Computed values

Pt2CuAl (P4/mmm), +3.6% uniaxial strain along [001] by PBEsol => lattice constant a 3.895 Å, lattice parameter c 3.626 Å, density ρ 14.51 g/cm^3, mean nearest-neighbor separation 2.661 Å, shortest center-to-vertex distance in the Cu coordination polyhedron 2.661 Å, longest Cu–X distance (X = first-shell neighbor) 2.754 Å
B1 HfC by PBEsol => volume per atom 12.3 Å³/atom
tetragonal Ba$_2$NbTiO$_6$ (#123) by PBEsol => electronic density of states near the Fermi level (within about 0.2 eV) 0.198 states/eV per atom
cubic ZrRu$_3$C (#221), P = 6 GPa by PBE+rVV10L (remark: without LO-TO splitting) => top zone-centre optical mode 555 1/cm